Task: estimate the PBEsol result for the (11-20) surface of V2IrC (space group R3m) (7.1 Å film).
Answer: D(E) averaged from about 0.2 eV below to about 0.2 eV above E_F 0.901 states/eV per atom

Task: estimate the HSE06 result for the (10-10) surface plane of TiNi3Zn2 (space group P-3m1, No. 164) (d_slab = 3.5 Å).
Answer: D(E) averaged from about 0.2 eV below to about 0.2 eV above E_F 0.279 states/eV per atom

Q: What does LDA give for the (110) surface plane of Sc5MnCu4 (space group P4/mmm, No. 123) (d_slab = 4.5 Å)?
A: The D(E) averaged from about 0.2 eV below to about 0.2 eV above E_F is 1.094 states/eV per atom, the near-E_F spin polarization is -15.01 % and the maximum site-projected spin moment is 3.382 μ_B.

Q: What does LDA give for Ag3Al4 (space group R-3m, No. 166)?
A: The D(E) averaged from about 0.2 eV below to about 0.2 eV above E_F is 0.349 states/eV per atom.

Q: What does LDA give for the (11-20) surface of ScAuIn (space group P-6m2) (9.3 Å film)?
A: The D(E) averaged from about 0.2 eV below to about 0.2 eV above E_F is 1.095 states/eV per atom.

Q: What does LDA (VWN) give for the (100) surface plane of MnCo (space group Pmma, No. 51) (d_slab = 11.6 Å)?
A: The D(E) averaged from about 0.2 eV below to about 0.2 eV above E_F is 1.298 states/eV per atom.

Task: estimate the HSE06 result for the (100) surface plane of ZrAu2Al2 (space group P4/nmm, No. 129) (d_slab = 4.1 Å).
Answer: D(E) averaged from about 0.2 eV below to about 0.2 eV above E_F 0.574 states/eV per atom

Q: What does BLYP give for the (100) surface of Zr4NbN4 (space group I4/m) (14.1 Å film)?
A: The D(E) averaged from about 0.2 eV below to about 0.2 eV above E_F is 0.444 states/eV per atom.

Task: estimate the HSE12s result for the (100) surface of Nb6PtGa (space group I4/mmm) (4.8 Å film).
Answer: D(E) averaged from about 0.2 eV below to about 0.2 eV above E_F 0.794 states/eV per atom

Task: estimate the r2SCAN+SOC result for the (0001) surface plane of gold (Au) (space group R-3m, No. 166) (d_slab = 7.1 Å).
Answer: D(E) averaged from about 0.2 eV below to about 0.2 eV above E_F 0.319 states/eV per atom

Q: What does r2SCAN+D3(BJ)-ATM give for the (001) surface plane of RhPt3In (space group Cmcm, No. 63) (d_slab = 5.9 Å) (remark: doubtful)?
A: The D(E) averaged from about 0.2 eV below to about 0.2 eV above E_F is 1.119 states/eV per atom.

Task: estimate the HSEsol result for the (11-20) surface plane of VB3 (space group R-3m, No. 166) (d_slab = 4.4 Å).
Answer: D(E) averaged from about 0.2 eV below to about 0.2 eV above E_F 0.213 states/eV per atom